First-principles data

With r²SCAN+rVV10, we obtain for GaMe3 adsorbed on α-cristobalite SiO2(101) with 4.9 F per nm² (coverage 0.61 per nm², intact) a shortest nonbonded distance from adsorbate Ga to surface F of 2.55 Å and a largest change in Ga-C bond length on adsorption of 0.010 Å.

Calculations on an In atom (neighbours O at 2.12, 2.15, 2.17, 2.17 and 2.31 Å; nearest metal Zn at 3.09 Å; 4.99 Å from the defect) at an O vacancy (charge +1; the missing O was bonded to 2 In and 1 Ga; nearest metals Ga at 1.9 Å, In at 2.1 Å, In at 3.0 Å, Ga at 3.7 Å and Ga at 3.7 Å) in amorphous InGaZnO4 with HSE06 on r²SCAN geometries (remark: not checked against measurements; a learned potential made the glass; it may ionize in a larger cell; this method's Ga and In couplings were 30 to 70% too small in two measured radicals; the isotropic part lacks core polarization; this form is never the stable one in HSE06) yield an isotropic ¹¹⁵In hyperfine coupling of 190 MHz, a principal ¹¹⁵In hyperfine value (smallest in size) of 188 MHz, a principal ¹¹⁵In hyperfine value (middle in size) of 188 MHz and a principal ¹¹⁵In hyperfine value (largest in size) of 195 MHz.